First-principles data

ZB indium phosphide, O-for-P substitution neighboring an In vacancy defect (OP–VIn), charge -1, spin 1/2, about Cs symmetry, nucleus: P with 4 In at 2.56 to 2.58 Å, 4.06 Å from the atom with the most spin, mean of 2 alike by r2SCAN on HSE06 geometries (remark: the isotropic part lacks core polarization) → isotropic ³¹P hyperfine coupling constant 38.5 MHz, dipolar ³¹P hyperfine coupling T (A∥ = A_iso + 2T) 16.2 MHz
zinc-blende gallium phosphide (F-43m, #216), Ga-on-P antisite defect (GaP), charge 0, spin 1, about C3v symmetry, nucleus: P with 4 Ga at 2.36 Å, 7.72 Å from the atom with the most spin, mean of 6 alike by DD-PBE0 on HSE06 geometries (remark: the ground state is unsure; the isotropic part lacks core polarization) → isotropic ³¹P hyperfine coupling constant 8.03 MHz, dipolar ³¹P hyperfine coupling T (A∥ = A_iso + 2T) 3.81 MHz